Formula  Case  Functional  Remark  Result
non-crystalline InGaZnO4 formed by cooling at 270 kelvin per picosecond  In atom (bonded to 5 O; to 6 O without the defect; 3.49 Å from the defect) at an O vacancy with one H 4.6 Å away (charge +1; as H on metal; the missing O was bonded to 1 In and 3 Zn; the metals nearest to the vacant site are Zn at 1.9 Å, Zn at 2.3 Å, In at 2.6 Å, Zn at 2.9 Å and Ga at 3.2 Å)  LAK on r2SCAN geometries  such values missed their lab check, which had only other elements; a learned potential made the glass; includes a lasting rearrangement of the glass  ¹¹⁵In C_Q 347 MHz
amorphous oxide of In and Zn in the atomic ratio 5:1  In atom (neighbours O at 2.10, 2.11, 2.16, 2.25 and 2.31 Å; H at 2.02 Å; nearest metal In at 3.23 Å; 2.02 Å from the defect) at an O vacancy holding one H (charge +1; as H on metal; the missing O was bonded to 4 In; nearest metals In at 2.1 Å, In at 2.2 Å, In at 2.2 Å, In at 2.4 Å and In at 3.8 Å)  HSE06 on r2SCAN geometries  such values missed their lab check, which had only other elements; a learned potential made the glass; includes a lasting rearrangement of the glass  ¹¹⁵In C_Q 160 MHz; ηQ 0.77
amorphous In2O3  In atom (bonded to 6 O; 3.64 Å from the defect) at an O vacancy holding one H (charge +1; as H on metal; the missing O was bonded to 3 In; nearest metals In at 2.1 Å, In at 2.2 Å, In at 2.3 Å, In at 3.1 Å and In at 3.2 Å)  LAK on r2SCAN geometries  such values missed their lab check, which had only other elements; a learned potential made the glass; the sign means little, as η is near 1  ¹¹⁵In C_Q -279 MHz
amorphous oxide of In and Zn in the atomic ratio 1:1  In atom (bonded to 6 O and 1 H; to 6 O without the defect; 2.04 Å from the defect) at interstitial H (charge -1; as H on metal; nearest metals Zn at 1.6 Å, In at 2.0 Å, In at 2.7 Å, Zn at 2.7 Å and Zn at 2.8 Å)  LAK on r2SCAN geometries  such values missed their lab check, which had only other elements; a learned potential made the glass; usually not the lowest form at this charge; includes a lasting rearrangement of the glass  ¹¹⁵In C_Q -114 MHz
amorphous oxide of In and Ga in the atomic ratio 3:1  In atom (bonded to 6 O; 3.05 Å from the defect) at interstitial H (charge +1; as a hydroxyl; nearest metals In at 2.5 Å, In at 2.7 Å, In at 2.9 Å, In at 3.0 Å and In at 3.1 Å)  LAK on r2SCAN geometries  such values missed their lab check, which had only other elements; a learned potential made the glass; the sign means little, as η is near 1  ¹¹⁵In C_Q -184 MHz
amorphous In-Ga-Zn oxide (In:Ga:Zn = 3:2:1)  In atom (bonded to 5 O; 2.59 Å from the defect) at an O vacancy (charge +2; the missing O was bonded to 4 In; nearest metals In at 2.3 Å, In at 2.4 Å, In at 2.6 Å, In at 2.7 Å and Ga at 3.3 Å)  LAK on r2SCAN geometries  such values missed their lab check, which had only other elements; a learned potential made the glass; the structure isn't a minimum in HSE06  ¹¹⁵In C_Q 175 MHz
amorphous oxide of In and Zn in the atomic ratio 1:2  In atom (bonded to 6 O; 2.81 Å from the defect) at interstitial H (charge -1; as H on metal; nearest metals Zn at 1.7 Å, Zn at 2.0 Å, In at 2.0 Å, In at 2.8 Å and Zn at 3.3 Å)  LAK on r2SCAN geometries  such values missed their lab check, which had only other elements; a learned potential made the glass; it may ionize in a larger cell; usually not the lowest form at this charge  ¹¹⁵In C_Q -99 MHz
amorphous In-Ga-Zn oxide (In:Ga:Zn = 3:1:1)  In atom (bonded to 6 O; 3.86 Å from the defect) at an O vacancy holding one H (charge +1; as H on metal; the missing O was bonded to 1 In and 2 Ga; nearest metals Ga at 1.9 Å, Ga at 2.2 Å, In at 2.8 Å, In at 3.4 Å and In at 3.5 Å)  HSE06 on r2SCAN geometries  such values missed their lab check, which had only other elements; a learned potential made the glass  ¹¹⁵In C_Q -202 MHz